DFT results

Compound & System & Method & Remark & Result \\
\hline
Al surface vacancy on Al/Lu-terminated L1_2-Al$_3$Lu(111) & ideal cut & RPBE + transition-state theory with r2SCAN vibrations & the same calculation in r2SCAN missed its lab check on pure metals' adatoms; this ideal face wouldn't be stable in equilibrium & log10 D$_{defect}$ (cm²/s) at 300 °C -10.2; log10 of the surface mass-transport diffusivity δD (cm³/s) at 100 °C, stoichiometric crystal -32.2; log10 of the surface mass-transport diffusivity δD (cm³/s) at 300 °C, stoichiometric crystal -24.0; log10 of the surface mass-transport diffusivity δD (cm³/s) at 400 °C, stoichiometric crystal -21.7 \\
bare TiN(100) & bis(ethylcyclopentadienyl)ruthenium adsorbed on a full inhibitor layer of pyrrole (bound by pyrrole → C4H4N* + ½ H2; 3.9 per nm²), 1.78 nm² cell, gas at 10 Pa & transition-state theory on r2SCAN+rVV10 & not checked against measurements; the inhibitors move aside, over an unknown barrier; with estimated vibrations & log10 θ$_{mol}$,eq (fractional, non-reactive) at 250 °C -10.4 \\
reaction 12 TiAl(s) + Al(CH3)2Cl(g) → 13/2 TiAl2(s) + 1/2 TiCl2(s) + 3 TiH2(s) + 2 TiC(s) & - & optB88-vdW//rev-vdW-DF2 & this method missed its lab check, putting depositions too far uphill & ΔE$_{rxn}$ (electronic) -6.91 eV; ΔG at 200 °C with each gas at 1 bar -5.54 eV; ΔG at 300 °C with each gas at 1 bar -5.19 eV; ΔG at 400 °C with each gas at 1 bar -4.84 eV \\
a-InGaO (In:Ga = 1:2) & O atom (bonded to 2 In and 1 Ga; 3.75 Å from the defect) at an O vacancy holding two H (charge +2; as one H on metal and a hydroxyl; the missing O was bonded to 1 In and 2 Ga; nearest metals Ga at 1.8 Å, In at 2.1 Å, Ga at 2.2 Å, In at 3.3 Å and Ga at 3.6 Å) & HSE06 on r2SCAN geometries & such values missed their lab check; a learned potential made the glass; the structure isn't a minimum in HSE06 & oxygen-17 quadrupolar coupling C_Q 5.30 MHz \\